| Crystal | Symmetry | Functional | Density of states within about 0.4 eV of the Fermi energy [states/eV per atom] |
|---|---|---|---|
| ZrPdTe4 | C2/m | WC | 0.529 |